DFT results

Crystal  Space group  Theory  Result
NiIn2O4  Imma  r2SCAN+U  cell volume per atom 12.4 A^3/atom
Mo3HfO6  P63/mcm  DFT (r2SCAN)  theoretical density 8.26 g/cm^3; energy above the convex hull of competing phases 422 meV atom⁻¹; cohesion energy 6.01 eV atom⁻¹; electronic DOS g(EF) 0.36 per eV per atom